Computed values

According to r2SCAN meta-GGA, silver cobalt sulfide (AgCoS$_2$) (R-3m) has a formation energy of -0.40 eV/atom.